Computed values

AgO8Pd4 [C2/m] / PBEsol / near-Fermi-level density of states (DOS, window half-width ≈ 0.4 eV): 0.500 states/eV per atom
UFe5Si3 [P4/mmm], In substituting for Si (8-fold site), 1 in 12 / r2SCAN (remark: doubtful) / near-Fermi-level density of states (DOS, window half-width ≈ 0.4 eV): 0.738 states/eV per atom / spin polarization ratio near the Fermi energy: -22.78 % / net spin magnetic moment per cell: 18.83 μ_B / largest local spin magnetic moment μ_spin: 2.644 μ_B
AgAl7La2 [P4mm], neutral Ag vacancy (V_Ag), cell size N_atoms = 40 / vdW-DF-cx / near-Fermi-level density of states (DOS, window half-width ≈ 0.4 eV): 0.376 states/eV per atom
CuLi4 [I4/m] / OFR2 / near-Fermi-level density of states (DOS, window half-width ≈ 0.4 eV): 0.387 states/eV per atom
C11b AlCr2, Be substituting for Al (Be_Al), with 20% beryllium / HSE06 / near-Fermi-level density of states (DOS, window half-width ≈ 0.4 eV): 0.482 states/eV per atom
AgIn3Ir2Y3 [P31m], Pd substituting for Ir (Pd_Ir), substituted fraction x = 1/6 / PBEsol / near-Fermi-level density of states (DOS, window half-width ≈ 0.4 eV): 0.589 states/eV per atom
Ca6YSe8 [I4/mmm], Ta substituting for Ca, 1 in 12 / HSE06 / near-Fermi-level density of states (DOS, window half-width ≈ 0.4 eV): 0.203 states/eV per atom
Co3Cu3Pt2 [Pmmm], Li substituting for Cu (Li_Cu) (next to 6 Co, 2 Cu and 4 Pt), substituted fraction x = 1/12 / PBEsol / near-Fermi-level density of states (DOS, window half-width ≈ 0.4 eV): 1.110 states/eV per atom / spin polarization ratio near the Fermi energy: -67.68 % / net spin magnetic moment per cell: 24.31 μ_B / largest local spin magnetic moment μ_spin: 1.847 μ_B
AsNbSe5, Ti substituting for Nb (Ti_Nb) in a sheet, substituted fraction x = 1/4 / HSE06 / near-Fermi-level density of states (DOS, window half-width ≈ 0.4 eV): 0.271 states/eV per atom
LaAuGa2 [R-3m], Ge substituting for Ga, 1 in 16 / r2SCAN / near-Fermi-level density of states (DOS, window half-width ≈ 0.4 eV): 0.420 states/eV per atom
Ir3Zr5 [P6_3/mcm], Rh substituting for Ir (Rh_Ir), substituted fraction x = 1/12 / r2SCAN / near-Fermi-level density of states (DOS, window half-width ≈ 0.4 eV): 0.822 states/eV per atom
Nb3Mn2Ru [P4/mmm] / r2SCAN / near-Fermi-level density of states (DOS, window half-width ≈ 0.4 eV): 0.659 states/eV per atom
Ga2OTi3 [P4_132], Al substituting for Ga (Al_Ga), substituted fraction x = 1/8 / HSE06 / near-Fermi-level density of states (DOS, window half-width ≈ 0.4 eV): 0.260 states/eV per atom
TiV5 [P2/m] / HSE06 / near-Fermi-level density of states (DOS, window half-width ≈ 0.4 eV): 1.100 states/eV per atom
Mg4Zn3 [R-3] / r2SCAN+rVV10+SOC / near-Fermi-level density of states (DOS, window half-width ≈ 0.4 eV): 0.291 states/eV per atom
C2Hf4N3Nb [Cm] / r2SCAN+SOC / near-Fermi-level density of states (DOS, window half-width ≈ 0.4 eV): 0.268 states/eV per atom